Q: What does r²SCAN+rVV10 give for interstitial Ni in ZnTe (space group F-43m)?
A: The r_min(Ni–Te), charge state q = +1 is 2.54 Å.